Simulation summary

YGa4N5 (space group Pmn21)
functional: r2SCAN
atomic volume: 12 Å³ per atom

Ba3YN3 (space group Cm)
functional: r2SCAN
net magnetic moment μ: 0.0 μB/atom

Mg9SiSb2N2 (space group P-3m1)
functional: r2SCAN+rVV10
G: 52 GPa
modulus of elasticity: 126 GPa

Ca3RhBi3 (space group Pmn21)
functional: r2SCAN+rVV10
E_form: -0.8 eV atom⁻¹